{"formula": "amorphous indium-gallium oxide (3:1 In:Ga)", "case": "H atom (neighbours In at 1.97 Å (which has 5 O), In at 2.00 Å (5 O); nearest O at 2.77 and 2.78 Å) at an O vacancy holding one H (charge +1; as H on metal; the missing O was bonded to 3 In; nearest metals In at 2.2 Å, In at 2.5 Å, In at 2.6 Å, In at 2.8 Å and Ga at 3.0 Å)", "xc": "LAK on r²SCAN geometries", "remark": "such values missed their lab check, which had only other elements; a learned potential made the glass", "²H quadrupolar coupling constant (C_Q) [MHz]": 0.038, "quadrupolar asymmetry parameter ηQ": 0.36}
{"formula": "Ti-for-W substitution in a suspended 2H Janus WSSe monolayer", "xc": "r²SCAN+rVV10", "remark": "depends on the cell's size; such values missed their lab check", "trap level Et − Ev (+/0) [eV]": -0.16, "trap depth Ec − Et (+/0) [eV]": 2.01, "defect level ε(+1/0) with respect to the vacuum level [eV]": -5.82}
{"formula": "the reaction CH3CH(CH3)NC(CH3)N* → CH3C(CH3)NC(CH3)N* + H* on Al/Ni-terminated NiAl(110) precovered with 12.8 Al per nm²", "case": "0.94 nm² cell", "xc": "harmonic transition-state theory on r²SCAN+rVV10//rev-vdW-DF2", "remark": "the same calculation in rev-vdW-DF2 missed its lab check on clean surfaces' barriers; the surface itself rearranges", "log10(k1/s⁻¹), forward step, T = 200 °C": -3.2, "log10(k1/s⁻¹), forward step, T = 300 °C": -0.4, "log10(k1/s⁻¹), forward step, T = 400 °C": 1.5, "log10 of the backward rate constant in site⁻¹ s⁻¹ at 300 °C and unit coverages": 8.8}
{"formula": "amorphous phase of In-Ga-Zn-O with 1:2:1 cation stoichiometry", "case": "nearest metal to an H on metal at an O vacancy holding one H (charge +1)", "xc": "HSE06 ΔSCF on r²SCAN geometries", "remark": "not checked against measurements; a learned potential made the glass; without the cell's charged background, about 0.2 eV higher per unit of positive charge; some sites include a lasting rearrangement of the glass", "lowest Zn 2p binding energy shift among 4 Zn sites with respect to the Zn average in the defect-free film [eV]": -0.28, "Zn 2p BE shift vs. the defect-free film's Zn mean (highest of 4 sites occupied by Zn) [eV]": 0.57}